First-principles data

tetragonal NaAlSiO₄ (I4̄, no. 82), I4̄-ordered, unlike-pair fraction 33% by revTPSS (remark: doubtful: it includes the strain energy of another functional's geometry) → energy relative to the I-4 order with 100% unlike pairs 87.31 meV/atom
tetragonal KGaGeO₄ (I4̄, no. 82), I4̄-ordered, unlike-pair fraction 33% by MACE-MPA-0 (machine-learned potential) → energy relative to the I-4 order with 100% unlike pairs 66.22 meV/atom
tetragonal KGaSiS₄ (I4̄, no. 82), I4̄-ordered, unlike-pair fraction 33% by HSE12s (remark: doubtful: it includes the strain energy of another functional's geometry) → energy relative to the I-4 order with 100% unlike pairs 61.86 meV/atom
tetragonal KNaCdSnS₄ (I4̄, no. 82), I4̄-ordered, unlike-pair fraction 33% by HSE06 hybrid DFT (remark: doubtful: it includes the strain energy of another functional's geometry) → energy relative to the I-4 order with 100% unlike pairs 122.7 meV/atom
BeNaAgSiSe4 (I-4), I-4 order with 33% unlike pairs by PET-OMat-S (machine-learned potential) → energy relative to the I-4 order with 100% unlike pairs 86.50 meV/atom
monoclinic K₂InGaTe₄ (C2, no. 5) by HSE06 hybrid DFT (remark: doubtful: the cells may differ in a second way, such as a distortion that only some of them made, so their differences needn't come from the stated change) → energy relative to the I-4 order with 100% unlike pairs -4.027 meV/atom